Computed values

formula & space group & case & functional & remark & result \\
\hline
In-Ga-O in the amorphous phase (In:Ga at. ratio 3:1) & - & Ga atom (bonded to 4 O; 3.10 Å from the defect) at interstitial H (charge +1; as a hydroxyl; nearest metals In at 2.7 Å, In at 2.7 Å, In at 2.8 Å, Ga at 3.1 Å and In at 3.5 Å) & r2SCAN & such values missed their lab check; a learned potential made the glass & ⁷¹Ga NMR quadrupolar coupling parameter C_Q -9.3 MHz; EFG asymmetry parameter η 0.87 \\
amorphous Si3N4 with 4.3 NH2 and 4.3 NH per nm² & - & surface N atom (bonded to H and Si, and to C of the adsorbate; donating an H bond to N; 0.6 Å below the adsorbate-free surface's top heavy atom) beside reacted 2,2,6,6-tetramethyl-3,5-heptanedione (enol) (inserted into a surface Si-N bond), coverage 0.43 per nm² & HSE06 ΔSCF on r2SCAN+rVV10 geometries & its lab check passed, but had no case like this; one small patch, and a learned potential made the glass; the surface is metastable, as it has a lower form; other products may be lower & BE(N 1s) relative to E$_{vac}$ of the surface prior to adsorption (single-line experimental calibration) 401.63 eV; E$_B$(N 1s) − E$_B$(substrate N 1s) 0.55 eV \\
wurtzite gallium(III) nitride & No. 186 & N-site vacancy complexed with Ga-site Fe, spin magnetic moments of 5 and 4 μB in charge states +3 and +2, respectively, metastable in charge state +2 & HSE06 & such values missed their lab check & relaxation energy in charge state +3, from the equilibrium geometry of charge state +2 0.75 eV; Huang–Rhys factor in charge state +3, starting from the geometry of charge state +2 33; accepting-mode phonon energy ħΩ for charge state +3, along the +3/+2 configuration coordinate 19 meV; relaxation energy in charge state +2, from the equilibrium geometry of charge state +3 1.11 eV; Huang–Rhys factor in charge state +2, starting from the geometry of charge state +3 49; accepting-mode phonon energy ħΩ for charge state +2, along the +3/+2 configuration coordinate 20 meV \\
bare Al(111) surface & - & ordered monolayer of the phosphonic acid C12H27O3P (R-PO(OH)2 → RPO3H* + ½ H2, R = dodecyl), 1-molecule cell, 4.84 molecules/nm² & optB88-vdW on rev-vdW-DF2 geometries & not checked against measurements; a thicker slab binds a little more weakly & SAM formation energy per molecule vs the unfunctionalized surface and gas-phase precursor (negative if exothermic) -3.94 eV \\
aminated monoclinic HfO$_2$(001) slab with 3.8 NH$_2$ and 3.8 OH per nm², both in bridge sites & - & O atom (bonded to N and 2 Hf of the surface) of reacted atomic O (turned into H2NO (with NH2 from the slab, on Hf)), adsorbed at a surface density of 0.95 × 10¹⁴ per cm² & HSE06 ΔSCF on r2SCAN+rVV10 geometries & its lab check passed, but had no case like this; the surface is metastable, as it has a lower form; other products may be lower & BE(O 1s) relative to E$_{vac}$ of the surface prior to adsorption (single-line experimental calibration) 536.31 eV; E$_B$(O 1s) − E$_B$(substrate O 1s) 1.61 eV \\
TiN & Fm-3m & dissolved Cd, rich limits set by the pure elements or spontaneous vacancies, ignoring other compounds & PBEsol on r2SCAN geometries & not checked against measurements & equilibrium interstitial diffusion activation energy Q in the Ti-rich limit, measured from its lowest-energy site 9.50 eV; equilibrium interstitial diffusion activation energy Q in the N-rich limit, measured from its lowest-energy site 12.04 eV \\
rutile titania & - & Ti-site Tc, M$_{tot}$ = 2 μ_B at q = -1, M$_{tot}$ = 3 μ_B at q = -2 & HISS & a lower electronic state was found; depends on the cell's size; from an extrapolated curve; such barriers missed their lab check, and real ones can be far lower & classical electron-capture energy barrier from the crossing of the configuration-coordinate curves, initial charge -1 0.02 eV; Marcus barrier for conduction-band electron capture by the -1 charge state 0.02 eV \\
bixbyite indium sesquioxide & - & F at an interstitial site, at the chemical-potential limit giving the lowest formation energy, Δμ(F) = -2.84 eV (elemental reference) & r2SCAN with HSE06 band edges & a lower state may be missing; the guest may have taken a host atom's site; not checked against measurements & formation energy (charge +1, Fermi level at VBM) 0.92 eV \\
pristine Si(100) in the p(2×2) asymmetric-dimer structure & - & one impact of a neutral 12 eV H atom, normal incidence, impact parameter 1.79 Å to a topmost Si and 0.84 Å to a second Si 1.4 Å below the top, T = 0 K & r2SCAN molecular dynamics & the error in the total energy is over a tenth of the energy lost; the slab is thin for this impact; one trajectory, not a mean & kinetic energy of all atoms neither sputtered nor reflected at the end of the run (106 fs) 0.27 eV; rise in the system's potential energy when the run ends at 106 fs 0.26 eV; energy transferred to the surrounding solid, modelled by damping, over the full 106 fs trajectory 0.23 eV \\
CuInP$_2$S$_6$-type monolayer of AgSbP$_2$Se$_6$ & - & relaxed from a polar start, dipole down & r2SCAN+rVV10 & it has no polar well & lattice parameter a 6.614 Å \\
aluminium arsenide & No. 216 & lattice Al atom given an initial recoil energy, E$_{recoil}$ = 17.2 eV, single run, T = 0 K, N = 144 atoms, CN = 4 (As), PKA direction [1 1 0.17], 28° off the PKA→As bond vector, impact parameter b = 0.5 Å to Al 4.0 Å ahead & r2SCAN molecular dynamics & - & distance between the recoiling atom and its original site 404.48 fs into the recoil 4.54 Å \\
reaction Co(CO)3(NO)(g) + 2 SiCl4(g) + 5 H2(g) → CoSi2(s) + 3 CO(g) + 1/2 N2(g) + 8 HCl(g) + H2O(g) & - & - & rev-vdW-DF2 & this method missed its lab check, putting depositions too far uphill & reaction energy (electronic) 5.01 eV; Δ$_r$G at 200 °C, p$_i$ = 1 bar for every gas 1.72 eV; Δ$_r$G at 300 °C, p$_i$ = 1 bar for every gas 1.04 eV; Δ$_r$G at 400 °C, p$_i$ = 1 bar for every gas 0.36 eV \\
diamond(100)-(2×1), with one H on each dimer atom, after replacing 4.0 H per nm² by Br & - & simulation cell with a 1.01 nm² cross-section parallel to the surface & r2SCAN+rVV10 & - & pre-modification mean Bader charge of surface C that becomes bonded to 1 added Br 0.01 e; mean QTAIM (Bader) atomic charge of surface C in the modified surface, 1 added Br attached -0.02 e; initial mean bond distance to back-bonded C neighbors, intact bonds, for surface C that takes up 1 added Br 1.566 Å; d$_{bb}$(C–C), mean over intact back bonds, after modification, surface C bonded to 1 added Br 1.561 Å \\
free-standing Hf$_{0.5}$Zr$_{0.5}$O$_2$ slab (parent phase: tetragonal P42/nmc, orientation: (001), cation layers: 6) & - & cations ordered in alternating Hf and Zr planes, 2 H$_2$O added to each face of the 26 Å² surface cell, Miller indices for a 3.6 × 3.6 × 5.2 Å cell & r2SCAN+rVV10 & this method missed its lab check; the bare film is only metastable; it may have no barrier to the lower form; only metastable & ΔE per adsorbed H$_2$O with respect to the clean film (negative when adsorption is favored) -1.450 eV \\
alpha-aluminium oxide & No. 167 & Cu at an interstitial site complexed with Al-site Mg, charge -1, spin 1/2, about C3 symmetry, nucleus: O with 4 Al at 1.81 to 2.00 Å, 4.38 Å from the atom with the most spin, mean of 3 alike & PBEsol on HSE06 geometries & this charge is never the stable one; the sign means little, as η is near 1 & electric quadrupole interaction constant eQV_zz/h of O-17 -2.06 MHz \\
monoclinic zirconium oxide & No. 14 & F at an interstitial site complexed with Zr-site Ga, charge -1, spin 1/2, about C1 symmetry, nucleus: F with 3 Zr at 2.15 to 2.68 Å and 3 O at 2.38 to 2.45 Å, part of the defect, 2.38 Å from the atom with the most spin & PBEsol on HSE06 geometries & this charge is never the stable one; in a test radical the isotropic part was over 25% off the all-electron value & Fermi contact hyperfine constant for ¹⁹F -5.95 MHz; anisotropic ¹⁹F hyperfine constant b (A∥ = a + 2b) -3.84 MHz \\
palladium at the coincidence-lattice interface of molybdenum (110) with the nitrogen-terminated (111) face of TiN & - & solute in place of Mo, 2.9 Å away from the interface plane, areal density one solute per 0.98 nm², 14:13 cell matching, rotation angle 0.8°, TiN in-plane strains of 0.2% and -2.7% & r2SCAN & not checked against measurements; an idealized interface, with no sites tried inside the TiN & impurity segregation energy with respect to the substitutional position in bulk Mo (negative = attractive) -0.75 eV \\
α-cristobalite SiO$_2$(101) slab with single (Q3) silanols at a coverage of 4.9 nm⁻² & - & N atom (in a molecule with no bond to the surface; bonded to H and 2 C; accepting an H bond from O, donating an H bond to O) of intact adsorbed HNEtMe, adsorbed at a surface density of 0.61 × 10¹⁴ per cm² & r2SCAN on r2SCAN+rVV10 geometries & at best metastable, as a reacted form is lower & ground-state Bader charge of N -1.16 e; Bader charge of N with the core hole (hole charge included) -1.16 e; ΔN$_{Bader}$ of the adsorbate (core-hole state minus ground state, overestimates charge transfer) 0.15 \\
In-Zn-O in the amorphous phase (In:Zn at. ratio 1:5) & - & Zn atom (bonded to 4 O; 3.36 Å from the defect) at interstitial H (charge -1; as H on metal; nearest metals Zn at 1.7 Å, In at 1.9 Å, Zn at 2.7 Å, Zn at 2.8 Å and Zn at 3.0 Å) & HSE06 on r2SCAN geometries & such values missed their lab check; a learned potential made the glass; usually not the lowest form at this charge; includes a lasting rearrangement of the glass & zinc-67 quadrupolar coupling C_Q -16.0 MHz \\
ferroelectric Pca2_1 HfO$_2$(111) film sandwiched between Ru(0001) electrodes under short-circuit conditions & - & 6 cation planes thick, hcp Ru strained to fit the film, abrupt single-domain model, polarization counted from cubic fluorite, with 1/2 O removed and 1/2 F added for each outermost cation at its top interface, polarized away from the top interface, planes counted from the interface that the polarization points away from & r2SCAN+rVV10 & not checked against measurements & cation–anion polar displacement along the film normal in cation plane 2 0.18 Å; cation–anion polar displacement along the film normal in cation plane 3 0.19 Å; cation–anion polar displacement along the film normal in cation plane 4 0.19 Å; cation–anion polar displacement along the film normal in cation plane 5 0.18 Å; cation–anion polar displacement along the film normal in cation plane 6 0.24 Å \\
In-Ga-O in the amorphous phase (In:Ga at. ratio 1:1) & - & O atom (bonded to 1 In and 2 Ga; 3.63 Å from the defect) at an O vacancy (charge 0; the missing O was bonded to 1 In and 2 Ga; nearest metals Ga at 1.4 Å, In at 1.9 Å, Ga at 2.2 Å, In at 3.6 Å and Ga at 3.7 Å) & r2SCAN & not checked against measurements; a learned potential made the glass; with the core hole its sign may differ & initial-state O 1s core-level binding energy shift relative to the O average in the defect-free film 0.35 eV; O 1s binding energy shift in the initial-state approximation, relative to the same atom without the defect -0.09 eV \\
the reaction Al(EtCp)Cl* → AlCl* + (EtCp)* on Al-terminated NiAl(100) & - & - & harmonic transition-state theory on r2SCAN+rVV10//rev-vdW-DF2 & the same calculation in rev-vdW-DF2 missed its lab check on barriers; an adsorbate's ring lies on the surface, and has nearly left its metal; the barrier may be far too high, as the path may not begin at the reactant's lowest pose; no saddle, as the path falls straight to the products & log10(k$_1$/s⁻¹), forward step, T = 200 °C 8.3; log10(k$_1$/s⁻¹), forward step, T = 300 °C 9.5; log10(k$_1$/s⁻¹), forward step, T = 400 °C 10.3 \\
clean (001) surface of tetragonal, β-Mo$_2$N-structured W$_2$N & - & ordered monolayer of the carboxylic acid C9H18O2 (R-COOH → RCOO* + ½ H2, R = octyl), 2-molecule cell, 3.64 molecules/nm² & BEEF-vdW on rev-vdW-DF2 geometries & not checked against measurements; the uncoated surface has a lower, rebuilt form & SAM formation energy per molecule vs the unfunctionalized surface and gas-phase precursor (negative if exothermic) -3.02 eV \\
CH$_3$_ad on the CoAl(110) facet terminated by both Al and Co and already bearing Cl adatoms at an areal density of 6.6 nm⁻² & - & 0.91 nm² of surface per periodic cell & rev-vdW-DF2 & - & closest C(ads)–Co(surf) contact 2.12 Å; closest C(ads)–Al(surf) contact 2.20 Å; closest H(ads)–Co(surf) contact 1.80 Å; longest C-H bond length in the adsorbate 1.15 Å \\